Calculated properties

## WSiC$_2$ (P6$_3$mc, hexagonal)
SevenNet-l3i5 (machine-learned potential) results
elastic stiffness constant C$_{44}$: 51.92 GPa
VRH Poisson's ratio: 0.370
longitudinal wave speed c$_L$ in a polycrystal: 6.854 km s⁻¹
transverse elastic wave velocity in the polycrystal: 3.116 km s⁻¹
Debye temperature from elastic wave velocities: 464.0 K